Calculated properties

Calculations on Ni3MnTe8 (C2/m, no. 12) with r2SCAN+rVV10 yield a per-atom electron population of the occupied Ni(3d) states of 8.8, a band center ε_3d − E_F of occupied Ni states of -2.56 eV, a per-atom electron population of the occupied Mn(3d) states of 5.6, a band center ε_3d − E_F of occupied Mn states of -3.41 eV, a per-atom electron population of the occupied Te(5s) states of 1.9 and a band center ε_5s − E_F of occupied Te states of -11.73 eV.
With DFT-r2SCAN, we obtain for Pd3Pt2 (I4/mmm, no. 139) a per-atom electron population of the occupied Pd(4d) states of 9.2, a band center ε_4d − E_F of occupied Pd states of -2.73 eV, a per-atom electron population of the occupied Pt(5d) states of 8.9 and a band center ε_5d − E_F of occupied Pt states of -3.12 eV.
Calculations on YZr3Ru4 (R-3m, no. 166) with DFT-r2SCAN yield a per-atom electron population of the occupied Y(4d) states of 2.2, a band center ε_4d − E_F of occupied Y states of -2.42 eV, a per-atom electron population of the occupied Zr(4d) states of 2.8, a band center ε_4d − E_F of occupied Zr states of -2.59 eV, a per-atom electron population of the occupied Ru(4d) states of 7.4 and a band center ε_4d − E_F of occupied Ru states of -2.31 eV.
Calculations on InAlO2 (R-3m) with DFT-r2SCAN yield a per-atom electron population of the occupied In(5s) states of 0.8, a band center ε_5s − E_F of occupied In states of -7.10 eV, a per-atom electron population of the occupied In(5p) states of 1.6, a band center ε_5p − E_F of occupied In states of -4.53 eV, a per-atom electron population of the occupied Al(3p) states of 0.7 and a band center ε_3p − E_F of occupied Al states of -6.01 eV.
With DFT-r2SCAN, we obtain for Y2Au3Zn9 (Cmcm) a per-atom electron population of the occupied Y(4d) states of 2.7, a band center ε_4d − E_F of occupied Y states of -2.27 eV, a per-atom electron population of the occupied Au(5d) states of 9.7, a band center ε_5d − E_F of occupied Au states of -5.24 eV, a per-atom electron population of the occupied Zn(3d) states of 10 and a band center ε_3d − E_F of occupied Zn states of -7.61 eV.
Calculations on Bi3IrO7 (P-1, no. 2) with DFT-r2SCAN yield a per-atom electron population of the occupied O(2p) states of 4.9 and a band center ε_2p − E_F of occupied O states of -3.75 eV.
With DFT-r2SCAN, we obtain for LaBeGe2 (Cmcm, no. 63) a per-atom electron population of the occupied Ge(4p) states of 2.6 and a band center ε_4p − E_F of occupied Ge states of -3.30 eV.
With DFT-r2SCAN, we obtain for ordered Ba0.125Sr0.75Ca0.125 (Pm-3, no. 200) a per-atom electron population of the occupied Ba(5p) states of 6.0 and a band center ε_5p − E_F of occupied Ba states of -14.66 eV.
Calculations on V4Mn2Zn3C3 (C2/c, no. 15) with DFT-r2SCAN yield a per-atom electron population of the occupied V(3d) states of 4.0, a band center ε_3d − E_F of occupied V states of -2.41 eV, a per-atom electron population of the occupied Mn(3d) states of 5.7, a band center ε_3d − E_F of occupied Mn states of -2.66 eV, a per-atom electron population of the occupied Zn(3d) states of 10 and a band center ε_3d − E_F of occupied Zn states of -7.05 eV.
Calculations on CuMoO3F2 (P2_1/m, no. 11) with r2SCAN+U yield a per-atom electron population of the occupied F(2p) states of 5.7 and a normalized first moment of the occupied F 2p projected density of states about the VBM of -2.77 eV.
Calculations on Sr2PdSn8 (P4/mmm, no. 123) with DFT-r2SCAN yield a per-atom electron population of the occupied Pd(4d) states of 9.3, a band center ε_4d − E_F of occupied Pd states of -3.76 eV, a per-atom electron population of the occupied Sn(5s) states of 1.7, a band center ε_5s − E_F of occupied Sn states of -7.01 eV, a per-atom electron population of the occupied Sn(5p) states of 2.6 and a band center ε_5p − E_F of occupied Sn states of -2.88 eV.
Calculations on PdPt3Al4 (R3) with DFT-r2SCAN yield a per-atom electron population of the occupied Pd(4d) states of 9.3, a band center ε_4d − E_F of occupied Pd states of -3.76 eV, a per-atom electron population of the occupied Pt(5d) states of 9.1, a band center ε_5d − E_F of occupied Pt states of -4.03 eV, a per-atom electron population of the occupied Al(3p) states of 2.2 and a band center ε_3p − E_F of occupied Al states of -4.44 eV.